| crystal | symmetry | case | theory | remark | work function [eV] |
|---|---|---|---|---|---|
| cobalt germanide (Co<sub>2</sub>Ge<sub>3</sub>) | #15 | (010) surface, film 7.4 angstroms in thickness | DFT-r2SCAN | - | 4.52 |
| Ti4Ga5Sn | P4/m | (110) surface, 17.9 Å film | DFT-r2SCAN | - | 3.65 |
| Ta3Mo4 | R-3m | (0001) surface, 19.5 Å film | DFT-PBEsol | - | 4.04 |
| Mg-Rh-Ag compound Mg<sub>3</sub>RhAg<sub>2</sub> | #164 | (10-10) surface, film 3.9 angstroms in thickness | DFT-r2SCAN | doubtful | 3.32 |
| Mg-Ir-Rh-In compound Mg<sub>3</sub>Ir<sub>2</sub>RhIn<sub>3</sub> | #189 | (10-10) surface, film 6.6 angstroms in thickness | SCAN+rVV10 | - | 4.32 |
| Hf-Ta-Nb compound HfTa<sub>2</sub>Nb<sub>2</sub> | #166 | (11-20) surface, film 11.7 angstroms in thickness | DFT-HSE06 | - | 4.69 |
| yttrium nickel copper silicide (YNiCuSi<sub>2</sub>) | #119 | (100) surface, film 11.8 angstroms in thickness | DFT-r2SCAN | - | 4.28 |
| strontium indium nitride (SrInN) | #129 | (100) surface, film 9.6 angstroms in thickness | DFT-r2SCAN | - | 2.99 |
| Ti<sub>4</sub>SiBi<sub>2</sub> | - | thin film exposing the (101) face, with a thickness of about 9 Å, orientation given in the ordered crystal's own axes | DFT-HSE06 | - | 3.75 |
| ScAuZnAl | - | (110) film, about 9 Å thick | WC | - | 3.91 |
| Y-Pt-In compound Y<sub>3</sub>PtIn<sub>5</sub> | #189 | (10-10) surface, film 12.8 angstroms in thickness | r2SCAN+SOC | - | 3.68 |
| zirconium niobium telluride (Zr<sub>3</sub>NbTe<sub>8</sub>) | #166 | free-standing 2D crystal, 2L | r2SCAN+D3(BJ) | doubtful | 4.87 |
| Mg-Pd-Zn compound Mg<sub>2</sub>Pd<sub>3</sub>Zn<sub>4</sub> | #12 | (010) surface, film 7.8 angstroms in thickness | optB88-vdW | - | 3.83 |
| Fe-Pt-Ni compound FePt<sub>4</sub>Ni<sub>3</sub> | #139 | (100) surface, film 3.8 angstroms in thickness | HSEsol | - | 5.19 |
| Ca-Mg-Au-In compound CaMgAuIn | #12 | (110) surface, film 4.1 angstroms in thickness | DFT (LDA) | - | 3.22 |
| Mg-Pd-Ga compound MgPdGa | - | thin film exposing the (10-10) face, with a thickness of about 8 Å, orientation given in the ordered crystal's own axes | DFT-PBEsol | - | 4.27 |